At the DFT-LDA level, cubic NbC shows a ΔEf of -0.63 eV atom⁻¹. In experiments on NbC (Fm-3m), the formation enthalpy is -139.8 kJ/mol (NaCl type).